First-principles data

Crystal; System; Method; Remark; Transition-state energy referenced to the reactants at infinite separation [eV]; Activation barrier from the adsorbed state [eV]
amorphous SiO2 surface bearing 4.1 OH groups per nm²; "reaction O-[C3H9Si]* + HfCp(OMe)3 → O-Hf(C5H5)(OMe)2* + [C3H9Si]OMe (HfCp(OMe)3 = (cyclopentadienyl)trimethoxohafnium) at a full inhibitor layer of (dimethylamino)trimethylsilane (bound by SiMe3(NMe2) + H* → SiC3H9* + C2H7N; 2.8 per nm²), less one molecule per cell,, 1.45 nm² surface unit cell"; HSE06-D3(BJ)//r2SCAN+rVV10; "not checked against measurements; an unconfirmed saddle; one patch of a glass that a learned potential made; the slab has a lower form"; 1.19; 1.96